Computed values

[HSE06 hybrid DFT] BeSi2CN2 (space group Cmc21): calculated least direct gap = 3.99 eV, density = 3.26 g/cm³, energy above competing phases = 48 meV/atom